With LAK on r2SCAN geometries, we obtain for an O atom (bonded to 2 Ga and 1 Zn; to 1 In, 2 Ga and 1 Zn without the defect; 3.25 Å from the defect) at an O vacancy holding two H (charge +2; as one H on metal and a hydroxyl; the missing O was bonded to 2 Ga and 1 Zn; nearest metals Ga at 1.8 Å, Ga at 1.9 Å, Zn at 2.5 Å, Zn at 3.9 Å and Ga at 3.9 Å) in amorphous form of InGaZnO4 (remark: such values missed their lab check; a learned potential made the glass) a nuclear quadrupole coupling constant C_Q of ¹⁷O of 3.46 MHz.